Computed values

## orthorhombic SrAl₂SiO₃N₂ (space group P2₁2₁2₁)
DFT-HSE06 results
computed E_gap: 5.26 eV